Simulation summary

When a single gas-phase pair of neutral C and Mn atoms (unrestricted formalism, lowest electronic state obtained) is calculated with scalar-relativistic ωB97M-V (remark: unlike r2SCAN's), the number of excess majority-spin electrons at a distance of 0.7 Å is 1.
When an isolated pair of neutral Al and Zr atoms (lowest electronic state found, spin-unrestricted) is calculated with scalar-relativistic r2SCAN, the number of excess majority-spin electrons at a distance of 1.1 Å is 3, the number of excess majority-spin electrons at a distance of 1.2 Å is 1, the number of excess majority-spin electrons at a distance of 1.3 Å is 1, the number of excess majority-spin electrons at a distance of 1.4 Å is 1, the number of excess majority-spin electrons at a distance of 1.5 Å is 1 and the number of excess majority-spin electrons at a distance of 1.6 Å is 1.
When an isolated pair of neutral B and In atoms (lowest electronic state found, spin-unrestricted) is calculated with scalar-relativistic MP2 (remark: unlike r2SCAN's), the number of excess majority-spin electrons at a distance of 0.35 Å is 0.00.
We ran scalar-relativistic r2SCAN on a single gas-phase pair of neutral O and Tc atoms (unrestricted formalism, lowest electronic state obtained) and found that its number of excess majority-spin electrons at a distance of 0.45 Å is 1, its number of excess majority-spin electrons at a distance of 0.5 Å is 1, its number of excess majority-spin electrons at a distance of 0.6 Å is 1, its number of excess majority-spin electrons at a distance of 0.7 Å is 1, its number of excess majority-spin electrons at a distance of 0.8 Å is 1 and its number of excess majority-spin electrons at a distance of 0.9 Å is 1.
When a single gas-phase pair of neutral Fe and Os atoms (unrestricted formalism, lowest electronic state obtained) is calculated with scalar-relativistic r2SCAN, the number of excess majority-spin electrons at a distance of 0.7 Å is 4, the number of excess majority-spin electrons at a distance of 0.8 Å is 4, the number of excess majority-spin electrons at a distance of 0.9 Å is 4, the number of excess majority-spin electrons at a distance of 1 Å is 4, the number of excess majority-spin electrons at a distance of 1.1 Å is 2 and the number of excess majority-spin electrons at a distance of 1.2 Å is 2.
We ran scalar-relativistic r2SCAN on a single gas-phase pair of neutral Ta and Re atoms (unrestricted formalism, lowest electronic state obtained) and found that its number of excess majority-spin electrons at a distance of 0.45 Å is 0.00, its number of excess majority-spin electrons at a distance of 0.5 Å is 2, its number of excess majority-spin electrons at a distance of 0.6 Å is 2, its number of excess majority-spin electrons at a distance of 0.7 Å is 2, its number of excess majority-spin electrons at a distance of 1.6 Å is 0.00 and its number of excess majority-spin electrons at a distance of 1.8 Å is 0.00.
We ran scalar-relativistic LDA on a single gas-phase pair of neutral Sr and Tc atoms (unrestricted formalism, lowest electronic state obtained) (remark: unlike r2SCAN's) and found that its number of excess majority-spin electrons at a distance of 0.35 Å is 3.
When an isolated pair of neutral Li and Mn atoms (lowest electronic state found, spin-unrestricted) is calculated with scalar-relativistic r2SCAN (remark: spin-contaminated, so the true ground state's may differ), the number of excess majority-spin electrons at a distance of 1.1 Å is 2, the number of excess majority-spin electrons at a distance of 1.2 Å is 2, the number of excess majority-spin electrons at a distance of 1.4 Å is 4, the number of excess majority-spin electrons at a distance of 1.5 Å is 4, the number of excess majority-spin electrons at a distance of 1.6 Å is 4 and the number of excess majority-spin electrons at a distance of 1.8 Å is 4.
We ran scalar-relativistic PBE0 on a single gas-phase pair of neutral Sc and Kr atoms (unrestricted formalism, lowest electronic state obtained) (remark: unlike r2SCAN's) and found that its number of excess majority-spin electrons at a distance of 1.1 Å is 3 and its number of excess majority-spin electrons at a distance of 1.2 Å is 1.
We ran scalar-relativistic r2SCAN on a single gas-phase pair of neutral V and Tl atoms (unrestricted formalism, lowest electronic state obtained) and found that its number of excess majority-spin electrons at a distance of 0.3 Å is 0.00, its number of excess majority-spin electrons at a distance of 0.35 Å is 0.00, its number of excess majority-spin electrons at a distance of 0.4 Å is 0.00, its number of excess majority-spin electrons at a distance of 0.45 Å is 0.00, its number of excess majority-spin electrons at a distance of 0.5 Å is 0.00 and its number of excess majority-spin electrons at a distance of 0.6 Å is 2.
When an isolated pair of neutral Rh and Au atoms (lowest electronic state found, spin-unrestricted) is calculated with scalar-relativistic r2SCAN, the number of excess majority-spin electrons at a distance of 1.1 Å is 2, the number of excess majority-spin electrons at a distance of 1.2 Å is 4, the number of excess majority-spin electrons at a distance of 1.3 Å is 4, the number of excess majority-spin electrons at a distance of 1.4 Å is 2, the number of excess majority-spin electrons at a distance of 1.5 Å is 2 and the number of excess majority-spin electrons at a distance of 1.6 Å is 2.
When a single gas-phase pair of neutral Co and Xe atoms (unrestricted formalism, lowest electronic state obtained) is calculated with scalar-relativistic r2SCAN, the number of excess majority-spin electrons at a distance of 0.3 Å is 1, the number of excess majority-spin electrons at a distance of 0.35 Å is 1, the number of excess majority-spin electrons at a distance of 0.4 Å is 1, the number of excess majority-spin electrons at a distance of 0.45 Å is 1, the number of excess majority-spin electrons at a distance of 0.5 Å is 1 and the number of excess majority-spin electrons at a distance of 0.6 Å is 1.
When an isolated pair of neutral Ti and Ga atoms (lowest electronic state found, spin-unrestricted) is calculated with scalar-relativistic ωB97M-V (remark: unlike r2SCAN's), the number of excess majority-spin electrons at a distance of 0.35 Å is 1, the number of excess majority-spin electrons at a distance of 0.45 Å is 1 and the number of excess majority-spin electrons at a distance of 1.8 Å is 1.
When an isolated pair of neutral Fe and Bi atoms (lowest electronic state found, spin-unrestricted) is calculated with scalar-relativistic r2SCAN (remark: spin-contaminated, so the true ground state's may differ), the number of excess majority-spin electrons at a distance of 1.6 Å is 1 and the number of excess majority-spin electrons at a distance of 1.8 Å is 1.
We ran scalar-relativistic r2SCAN on a single gas-phase pair of neutral O and Ar atoms (unrestricted formalism, lowest electronic state obtained) and found that its number of excess majority-spin electrons at a distance of 0.35 Å is 2, its number of excess majority-spin electrons at a distance of 0.4 Å is 0.00, its number of excess majority-spin electrons at a distance of 0.45 Å is 0.00, its number of excess majority-spin electrons at a distance of 0.5 Å is 0.00, its number of excess majority-spin electrons at a distance of 0.6 Å is 0.00 and its number of excess majority-spin electrons at a distance of 0.7 Å is 0.00.
We ran scalar-relativistic r2SCAN on a single gas-phase pair of neutral Cd and Cs atoms (unrestricted formalism, lowest electronic state obtained) and found that its number of excess majority-spin electrons at a distance of 1.5 Å is 1, its number of excess majority-spin electrons at a distance of 1.6 Å is 1, its number of excess majority-spin electrons at a distance of 1.8 Å is 1, its number of excess majority-spin electrons at a distance of 2 Å is 1, its number of excess majority-spin electrons at a distance of 2.2 Å is 1 and its number of excess majority-spin electrons at a distance of 2.4 Å is 1.
When a single gas-phase pair of neutral Ca and In atoms (unrestricted formalism, lowest electronic state obtained) is calculated with scalar-relativistic LDA (remark: unlike r2SCAN's), the number of excess majority-spin electrons at a distance of 0.5 Å is 1, the number of excess majority-spin electrons at a distance of 1.2 Å is 1 and the number of excess majority-spin electrons at a distance of 1.5 Å is 1.
When a single gas-phase pair of neutral S and Re atoms (unrestricted formalism, lowest electronic state obtained) is calculated with scalar-relativistic r2SCAN, the number of excess majority-spin electrons at a distance of 0.25 Å is 1, the number of excess majority-spin electrons at a distance of 0.3 Å is 3, the number of excess majority-spin electrons at a distance of 0.35 Å is 3, the number of excess majority-spin electrons at a distance of 0.4 Å is 1, the number of excess majority-spin electrons at a distance of 0.45 Å is 1 and the number of excess majority-spin electrons at a distance of 0.5 Å is 1.
We ran scalar-relativistic r2SCAN on a single gas-phase pair of neutral H and Ir atoms (unrestricted formalism, lowest electronic state obtained) and found that its number of excess majority-spin electrons at a distance of 1 Å is 2, its number of excess majority-spin electrons at a distance of 1.1 Å is 2, its number of excess majority-spin electrons at a distance of 1.2 Å is 2 and its number of excess majority-spin electrons at a distance of 1.3 Å is 2.
We ran scalar-relativistic r2SCAN on an isolated pair of neutral O and Zn atoms (lowest electronic state found, spin-unrestricted) and found that its number of excess majority-spin electrons at a distance of 1.5 Å is 0.00 and its number of excess majority-spin electrons at a distance of 1.6 Å is 0.00.
We ran scalar-relativistic r2SCAN on a single gas-phase pair of neutral Lu and Os atoms (unrestricted formalism, lowest electronic state obtained) and found that its number of excess majority-spin electrons at a distance of 2 Å is 1.
When a single gas-phase pair of neutral C and Tc atoms (unrestricted formalism, lowest electronic state obtained) is calculated with scalar-relativistic MP2 (remark: unlike r2SCAN's), the number of excess majority-spin electrons at a distance of 1.3 Å is 1 and the number of excess majority-spin electrons at a distance of 1.4 Å is 1.
We ran scalar-relativistic r2SCAN on a single gas-phase pair of neutral Si and Ba atoms (unrestricted formalism, lowest electronic state obtained) and found that its number of excess majority-spin electrons at a distance of 0.25 Å is 4, its number of excess majority-spin electrons at a distance of 0.3 Å is 4, its number of excess majority-spin electrons at a distance of 0.35 Å is 2, its number of excess majority-spin electrons at a distance of 0.4 Å is 2, its number of excess majority-spin electrons at a distance of 0.45 Å is 2 and its number of excess majority-spin electrons at a distance of 0.5 Å is 2.
When a single gas-phase pair of neutral Cr and Bi atoms (unrestricted formalism, lowest electronic state obtained) is calculated with scalar-relativistic r2SCAN, the number of excess majority-spin electrons at a distance of 0.7 Å is 1, the number of excess majority-spin electrons at a distance of 0.8 Å is 1, the number of excess majority-spin electrons at a distance of 0.9 Å is 1, the number of excess majority-spin electrons at a distance of 1 Å is 1, the number of excess majority-spin electrons at a distance of 1.3 Å is 5 and the number of excess majority-spin electrons at a distance of 1.4 Å is 5.
We ran scalar-relativistic PBE0 on an isolated pair of neutral Br and Ta atoms (lowest electronic state found, spin-unrestricted) (remark: unlike r2SCAN's) and found that its number of excess majority-spin electrons at a distance of 2 Å is 2.
When a single gas-phase pair of neutral F and Zr atoms (unrestricted formalism, lowest electronic state obtained) is calculated with scalar-relativistic r2SCAN, the number of excess majority-spin electrons at a distance of 1 Å is 3, the number of excess majority-spin electrons at a distance of 1.1 Å is 3, the number of excess majority-spin electrons at a distance of 1.2 Å is 3, the number of excess majority-spin electrons at a distance of 1.3 Å is 1, the number of excess majority-spin electrons at a distance of 1.4 Å is 1 and the number of excess majority-spin electrons at a distance of 1.5 Å is 3.
We ran scalar-relativistic r2SCAN on an isolated pair of neutral Y and Ta atoms (lowest electronic state found, spin-unrestricted) and found that its number of excess majority-spin electrons at a distance of 0.8 Å is 0.00, its number of excess majority-spin electrons at a distance of 0.9 Å is 2, its number of excess majority-spin electrons at a distance of 1 Å is 2, its number of excess majority-spin electrons at a distance of 1.1 Å is 2, its number of excess majority-spin electrons at a distance of 1.2 Å is 2 and its number of excess majority-spin electrons at a distance of 1.3 Å is 2.
When an isolated pair of neutral Al and Ag atoms (lowest electronic state found, spin-unrestricted) is calculated with scalar-relativistic CCSD(T) (remark: unlike r2SCAN's), the number of excess majority-spin electrons at a distance of 1.3 Å is 0.00 and the number of excess majority-spin electrons at a distance of 1.4 Å is 0.00.
We ran scalar-relativistic r2SCAN on an isolated pair of neutral He and Ba atoms (lowest electronic state found, spin-unrestricted) and found that its number of excess majority-spin electrons at a distance of 1.8 Å is 0.00, its number of excess majority-spin electrons at a distance of 2 Å is 0.00, its number of excess majority-spin electrons at a distance of 2.2 Å is 0.00, its number of excess majority-spin electrons at a distance of 2.4 Å is 0.00, its number of excess majority-spin electrons at a distance of 2.6 Å is 0.00 and its number of excess majority-spin electrons at a distance of 2.8 Å is 0.00.
When an isolated pair of neutral S and Ti atoms (lowest electronic state found, spin-unrestricted) is calculated with scalar-relativistic PBE0 (remark: unlike r2SCAN's), the number of excess majority-spin electrons at a distance of 0.35 Å is 2, the number of excess majority-spin electrons at a distance of 1.2 Å is 2, the number of excess majority-spin electrons at a distance of 1.3 Å is 0.00, the number of excess majority-spin electrons at a distance of 1.4 Å is 0.00 and the number of excess majority-spin electrons at a distance of 1.5 Å is 0.00.
When a single gas-phase pair of neutral Ta and Au atoms (unrestricted formalism, lowest electronic state obtained) is calculated with scalar-relativistic r2SCAN, the number of excess majority-spin electrons at a distance of 1.6 Å is 4, the number of excess majority-spin electrons at a distance of 1.8 Å is 4, the number of excess majority-spin electrons at a distance of 2 Å is 4 and the number of excess majority-spin electrons at a distance of 2.2 Å is 4.
When an isolated pair of neutral Se and Y atoms (lowest electronic state found, spin-unrestricted) is calculated with scalar-relativistic r2SCAN, the number of excess majority-spin electrons at a distance of 2.2 Å is 1.